Calculated properties

cubic Cd₃Sn in Pm-3m, cubic, start: HSE06 by G0W0 from HSE06 with spin-orbit coupling -> energy margin of the class assignment at the G0W0 level 0.31 eV, signed inversion gap at the G0W0 level (negative when bands are inverted) -3.26 eV, lasting inversion energy from one-shot GW 0.00 eV
chalcopyrite ZnGeSb₂ in I-42d, tetragonal, start: HSE06 by G0W0 from HSE06 with spin-orbit coupling -> energy margin of the class assignment at the G0W0 level 0.45 eV, signed inversion gap at the G0W0 level (negative when bands are inverted) 0.45 eV
Ca2SnGe5Se8 in Cmmm, start: r²SCAN by G0W0's levels and their symmetry (from r²SCAN, with HSE06's spin-orbit coupling) -> energy margin of the class assignment at the G0W0 level 0.45 eV, signed inversion gap at the G0W0 level (negative when bands are inverted) -0.45 eV
monoclinic Ba₂SrPb₂Sn₄ in C2/m, monoclinic, start: HSE06 by G0W0 from HSE06 with spin-orbit coupling -> energy margin of the class assignment at the G0W0 level 0.95 eV, signed inversion gap at the G0W0 level (negative when bands are inverted) -1.84 eV, lasting inversion energy from one-shot GW -0.95 eV
orthorhombic HfTe₂Se₃ in Cmcm, orthorhombic, start: HSE06 by G0W0 from HSE06 with spin-orbit coupling -> energy margin of the class assignment at the G0W0 level 0.44 eV, signed inversion gap at the G0W0 level (negative when bands are inverted) 0.44 eV, lasting inversion energy from one-shot GW 0.44 eV
cubic LiBeGe₁₄Bi in F-43m, cubic, start: HSE06 by G0W0 from HSE06 with spin-orbit coupling -> energy margin of the class assignment at the G0W0 level 0.41 eV
SrCa3Pb2Sn2Po6Te2 in Fmmm, start: HSE06 by G0W0 from HSE06 with spin-orbit coupling -> energy margin of the class assignment at the G0W0 level 0.39 eV, signed inversion gap at the G0W0 level (negative when bands are inverted) -0.39 eV, lasting inversion energy from one-shot GW -0.39 eV
cubic Hf₃Sn in Pm-3m, cubic, start: HSE06 by G0W0 from HSE06 with spin-orbit coupling -> energy margin of the class assignment at the G0W0 level 0.31 eV
rhombohedral GaSnTe in R-3m, rhombohedral, start: HSE06 by G0W0 from HSE06 with spin-orbit coupling -> energy margin of the class assignment at the G0W0 level 0.30 eV, signed inversion gap at the G0W0 level (negative when bands are inverted) -0.34 eV, lasting inversion energy from one-shot GW 0.00 eV
rhombohedral thallium bismuth telluride in R-3m, rhombohedral, start: HSE06 by G0W0 from HSE06 with spin-orbit coupling -> energy margin of the class assignment at the G0W0 level 0.04 eV, signed inversion gap at the G0W0 level (negative when bands are inverted) 0.04 eV, lasting inversion energy from one-shot GW 0.04 eV
cubic Tl₃GaSb₄ in P-43m, cubic, start: HSE06 by G0W0 from HSE06 with spin-orbit coupling -> energy margin of the class assignment at the G0W0 level 1.01 eV, signed inversion gap at the G0W0 level (negative when bands are inverted) -1.27 eV, lasting inversion energy from one-shot GW -1.01 eV
monoclinic IrCdIn in C2/c, monoclinic, start: HSE06 by G0W0 from HSE06 with spin-orbit coupling -> energy margin of the class assignment at the G0W0 level 0.25 eV, signed inversion gap at the G0W0 level (negative when bands are inverted) 0.25 eV, lasting inversion energy from one-shot GW 0.25 eV
Sn2Sb2Te5 in P-3m1, start: HSE06 by G0W0 from HSE06 with spin-orbit coupling -> energy margin of the class assignment at the G0W0 level 0.21 eV, signed inversion gap at the G0W0 level (negative when bands are inverted) 0.21 eV
monoclinic AgSbSe in P2₁/c, monoclinic, start: HSE06 by G0W0 from HSE06 with spin-orbit coupling -> energy margin of the class assignment at the G0W0 level 0.16 eV, signed inversion gap at the G0W0 level (negative when bands are inverted) -0.30 eV
rhombohedral SnAs₂Te₄ in R-3m, rhombohedral, start: HSE06 by G0W0 from HSE06 with spin-orbit coupling -> energy margin of the class assignment at the G0W0 level 0.46 eV, signed inversion gap at the G0W0 level (negative when bands are inverted) 0.46 eV
rhombohedral MgSn₂As₂ in R-3m, rhombohedral, start: HSE06 by G0W0 from HSE06 with spin-orbit coupling -> energy margin of the class assignment at the G0W0 level 0.18 eV, signed inversion gap at the G0W0 level (negative when bands are inverted) -0.18 eV, lasting inversion energy from one-shot GW -0.18 eV
orthorhombic LiTa₃N₄ in Pmma, orthorhombic, start: HSE06 by G0W0 from HSE06 with spin-orbit coupling -> energy margin of the class assignment at the G0W0 level 0.46 eV, signed inversion gap at the G0W0 level (negative when bands are inverted) -1.32 eV, lasting inversion energy from one-shot GW -0.46 eV
rhombohedral CaIn₂Sb₂ in R-3m, rhombohedral, start: HSE06 by G0W0 from HSE06 with spin-orbit coupling -> energy margin of the class assignment at the G0W0 level 0.35 eV, signed inversion gap at the G0W0 level (negative when bands are inverted) 0.35 eV, lasting inversion energy from one-shot GW 0.35 eV
rhombohedral Hg₃Se₂ in R-3m, rhombohedral, start: HSE06 by G0W0 from HSE06 with spin-orbit coupling -> energy margin of the class assignment at the G0W0 level 0.33 eV, signed inversion gap at the G0W0 level (negative when bands are inverted) -0.33 eV, lasting inversion energy from one-shot GW 0.00 eV
rhombohedral BaIn₂Ge₆As₂ in R-3m, rhombohedral, start: HSE06 by G0W0 from HSE06 with spin-orbit coupling -> energy margin of the class assignment at the G0W0 level 0.04 eV, signed inversion gap at the G0W0 level (negative when bands are inverted) 0.04 eV
Bi2GeTe4 in R-3m, start: HSE06 by G0W0 from HSE06 with spin-orbit coupling -> energy margin of the class assignment at the G0W0 level 0.17 eV, signed inversion gap at the G0W0 level (negative when bands are inverted) -0.26 eV, lasting inversion energy from one-shot GW -0.17 eV
SnTe in R-3m, start: HSE06 by G0W0 from HSE06 with spin-orbit coupling -> energy margin of the class assignment at the G0W0 level 0.00 eV, signed inversion gap at the G0W0 level (negative when bands are inverted) 0.00 eV, lasting inversion energy from one-shot GW 0.00 eV
InSn2Sb in Pmmn, start: HSE06 by G0W0 from HSE06 with spin-orbit coupling -> energy margin of the class assignment at the G0W0 level 0.21 eV, signed inversion gap at the G0W0 level (negative when bands are inverted) -0.21 eV, lasting inversion energy from one-shot GW -0.21 eV
BiSb in R-3m, start: HSE06 by G0W0 from HSE06 with spin-orbit coupling -> energy margin of the class assignment at the G0W0 level 1.01 eV, signed inversion gap at the G0W0 level (negative when bands are inverted) -1.80 eV, lasting inversion energy from one-shot GW -1.01 eV
ScNiAs in Pnma, start: HSE06 by G0W0 from HSE06 with spin-orbit coupling -> energy margin of the class assignment at the G0W0 level 0.94 eV, signed inversion gap at the G0W0 level (negative when bands are inverted) -1.48 eV, lasting inversion energy from one-shot GW -0.94 eV
ZrIrAs in Pnma, start: HSE06 by G0W0 from HSE06 with spin-orbit coupling -> energy margin of the class assignment at the G0W0 level 0.18 eV, signed inversion gap at the G0W0 level (negative when bands are inverted) -2.21 eV, lasting inversion energy from one-shot GW -0.18 eV
rhombohedral InSnTe in R-3m, rhombohedral, start: HSE06 by G0W0 from HSE06 with spin-orbit coupling -> energy margin of the class assignment at the G0W0 level 0.15 eV, signed inversion gap at the G0W0 level (negative when bands are inverted) 0.15 eV, lasting inversion energy from one-shot GW 0.15 eV
hexagonal Ga₂Sb₂S in P-6m2, hexagonal, start: HSE06 by G0W0 from HSE06 with spin-orbit coupling -> energy margin of the class assignment at the G0W0 level 0.39 eV, signed inversion gap at the G0W0 level (negative when bands are inverted) -0.42 eV, lasting inversion energy from one-shot GW -0.39 eV
tetragonal In₃AlBi₄ in P-42m, tetragonal by G0W0 from HSE06 with spin-orbit coupling -> energy margin of the class assignment at the G0W0 level 0.09 eV
tetragonal Li₃In₃Sn₅ in P-42m, tetragonal by G0W0 from HSE06 with spin-orbit coupling -> energy margin of the class assignment at the G0W0 level 0.06 eV
rhombohedral Bi₂HgSe₄ in R-3m, rhombohedral, start: HSE06 by G0W0 from HSE06 with spin-orbit coupling -> energy margin of the class assignment at the G0W0 level 0.46 eV, signed inversion gap at the G0W0 level (negative when bands are inverted) 0.46 eV
rhombohedral BaIn₂BiSb in R-3m, rhombohedral, start: HSE06 by G0W0 from HSE06 with spin-orbit coupling -> energy margin of the class assignment at the G0W0 level 0.69 eV, signed inversion gap at the G0W0 level (negative when bands are inverted) -0.90 eV, lasting inversion energy from one-shot GW -0.69 eV